Computed values

Zr2RbSb3O12 (space group R-3c) by DD-RSH-CAM with spin-orbit coupling -> calculated excess of the least direct gap over the band gap by DD-RSH-CAM 0.00 eV